DFT results

compound, space group, case, functional, remark, result, observed
Mn2Sb3V3O14, R-3m, -, r2SCAN meta-GGA, -, largest atomic spin magnetic moment 4.490 μB, -
La3Ni2Ge3, "Cmcm, no. 63", -, DFT (PBE), -, largest atomic spin magnetic moment 0.000 μB, -
ScAl2N3, "P3m1, no. 156", -, PET-OMAD-S (machine-learned potential), -, volume 11.7 Å³ per atom, -
Hf2Zr3C5, "R-3m, no. 166", +0.5% biaxial strain in the (10-10) plane, RPBE, -, "near-Fermi-level density of states (DOS, window half-width ≈ 0.2 eV) 0.148 states/eV per atom", -
Cd3SeTe2, Cm, Cm order with 44% unlike pairs, DFT (PBEsol), -, relative energy vs. the Cm ordering with 39% heteroatomic pairs 3.162 meV/atom, -
SnSi5C6, P3m1, +3% uniaxial strain along [11-20], GFN1-xTB (tight binding), -, computed minimum vertical band gap 2.517 eV, -
YGa2AlO6, R3, -, DFT (PBE), doubtful, hole effective mass (harmonic mean over directions) 2.132 m₀, -
Ti2Ta2Ru5Ni, P4mm, -3.6% uniaxial strain along [100], DFT (PBEsol), -, computed energy band gap 0.00 eV, -
YGa2BN4, "P3m1, no. 156", -, r2SCAN meta-GGA, without LO-TO splitting, top zone-centre optical mode 1184 cm⁻¹, -
Ba3Sr, P63/mmc, -, DFT (PBEsol), -, computed energy band gap 0.00 eV, -
La2YLuO6, Pm, +1.6% biaxial strain in the (100) plane, DFT (PBE), -, average electron effective mass 1.41 m₀, -
ZrO2, "Pnma, no. 62", -, revTPSS, -, computed energy band gap 4.14 eV, ZrO2 (phase not stated): band gap = 5.8 eV